Simulation summary

Q: What does PBE give for ZnCdTe2(110) [I-42d] (6.7 Å thin film)?
A: The surface formation energy is 0.27 J/m².

Q: What does PET-OMat-S (machine-learned potential) give for the (010) surface of ZrTiSi4 [Amm2] (5.4 Å film)?
A: The surface formation energy is 1.88 J/m².

Task: estimate the PBEsol result for Zr2Hf3N5(010) [Immm] (9.0 Å thin film).
Answer: surface formation energy 1.74 J/m²

Task: estimate the PBE result for GaBAs2(11-20) [P3m1] (3.7 Å thin film).
Answer: surface formation energy 0.27 J/m²

Task: estimate the PET-OMat-S (machine-learned potential) result for Ni2Co3Si10(100) [C2/m] (10.9 Å thin film).
Answer: surface formation energy 1.74 J/m²

Task: estimate the vdW-DF-C09 result for the (10-10) surface of ScInN2 [R-3m] (4.7 Å film) (remark: doubtful: it includes the strain energy of another functional's geometry).
Answer: surface formation energy 2.86 J/m²

Task: estimate the PBEsol result for GaP(110) (5.8 Å thin film).
Answer: surface formation energy 0.92 J/m²
Experimentally, it has a surface energy of 1.5 J/m² (single crystal, (110) face, indentation bend fracture).

Task: estimate the r2SCAN result for the (010) surface of FeSb2 [Pnnm] (6.4 Å film) (remark: doubtful).
Answer: surface formation energy 1.06 J/m²

Q: What does PBEsol give for cubic CdF2(111) (12.5 Å thin film)?
A: The surface formation energy is 0.39 J/m².

Task: estimate the PBEsol result for ZnCu(10-10) [R-3m] (3.8 Å thin film).
Answer: surface formation energy 1.36 J/m²

Task: estimate the r2SCAN result for W2Ta(001) [Fmmm] (6.8 Å thin film) (remark: doubtful: it includes the strain energy of another functional's geometry).
Answer: surface formation energy 3.61 J/m²

Q: What does PBE+rVV10L give for AgAu(11-20) [R-3m] (5.9 Å thin film) (remark: doubtful: it includes the strain energy of another functional's geometry)?
A: The surface formation energy is 1.22 J/m².

Q: What does PBE give for RbO3Cl(11-20) [R3m] (12.1 Å thin film)?
A: The surface formation energy is 0.11 J/m².

Q: What does PET-OMat-S (machine-learned potential) give for Pt(001) (7.8 Å thin film)?
A: The surface formation energy is 1.89 J/m².
In the lab, Pt (Fm-3m) shows a mean surface energy of 2.28 J/m² (polycrystal).

Task: estimate the PBE result for beta-FeB(001) [Pnma] (8.0 Å thin film).
Answer: surface formation energy 2.74 J/m²

Task: estimate the PBE+D3(BJ) result for LaCsNF(11-20) [R3m] (7.7 Å thin film) (remark: doubtful: it includes the strain energy of another functional's geometry).
Answer: surface formation energy 0.68 J/m²

Q: What does PBE give for the (10-10) surface of In5GaP6 [P31m] (6.2 Å film)?
A: The surface formation energy is 0.59 J/m².

Task: estimate the PET-MAD-S 1.6 (machine-learned potential) result for WSi3C4(11-20) [P3m1] (4.7 Å thin film).
Answer: surface formation energy 2.59 J/m²

Q: What does PET-OMat-S (machine-learned potential) give for YSc2N3(110) [I4/mmm] (6.9 Å thin film)?
A: The surface formation energy is 0.98 J/m².

Q: What does MS2 give for WGeSi(100) [I4mm] (8.1 Å thin film) (remark: doubtful: it includes the strain energy of another functional's geometry)?
A: The surface formation energy is 2.58 J/m².

Q: What does PBEsol give for VTaC2(110) [P4/mmm] (6.5 Å thin film)?
A: The surface formation energy is 1.66 J/m².

Q: What does r2SCAN give for AgCa(001) [Cmcm] (4.6 Å thin film)?
A: The surface formation energy is 0.72 J/m².

Task: estimate the LDA result for TiHfGe2(010) [Amm2] (3.8 Å thin film) (remark: doubtful: it includes the strain energy of another functional's geometry).
Answer: surface formation energy 2.04 J/m²

Q: What does MACE-MPA-0 (machine-learned potential) give for Pb2O3(010) [Cmcm] (16.6 Å thin film)?
A: The surface formation energy is 0.28 J/m².

Q: What does AM05 give for AlGaInSb3(100) [Imm2] (8.9 Å thin film) (remark: doubtful: it includes the strain energy of another functional's geometry)?
A: The surface formation energy is 0.49 J/m².

Task: estimate the MACE-MPA-0 (machine-learned potential) result for the (110) surface of rock-salt TaC [Fm-3m] (7.9 Å film).
Answer: surface formation energy 2.69 J/m²
In experiments on TaC (phase not stated), the mean surface energy is 1.29 J/m² (1373 K).

Q: What does EAM (force field) give for fcc Ru(001) (13.1 Å thin film)?
A: The surface formation energy is 2.87 J/m².

Q: What does PBE give for the (110) surface of chalcopyrite AgGaS2 [I-42d] (7.9 Å film) (remark: doubtful: it includes the strain energy of another functional's geometry)?
A: The surface formation energy is 0.30 J/m².

Q: What does PBE give for MoCrCN(11-20) [P3m1] (4.2 Å thin film) (remark: doubtful)?
A: The surface formation energy is 2.52 J/m².

Task: estimate the PBE result for the (001) surface of RuIn3 [P42/mnm] (10.9 Å film) (remark: doubtful: it includes the strain energy of another functional's geometry).
Answer: surface formation energy 1.30 J/m²

Task: estimate the LDA result for the (010) surface of IrAl3 [C2/m] (5.8 Å film) (remark: doubtful: it includes the strain energy of another functional's geometry).
Answer: surface formation energy 1.87 J/m²

Task: estimate the PBE result for RhIr3(100) [I4/mmm] (7.6 Å thin film) (remark: doubtful: it includes the strain energy of another functional's geometry).
Answer: surface formation energy 2.80 J/m²